DFT results

1. CaHN (space group I4mm): DD-RSH-CAM computed VBM–CBM gap 4.33 eV
2. MgTaIr<sub>2</sub> (space group P4/mmm): HSE06 computed VBM–CBM gap 0.00 eV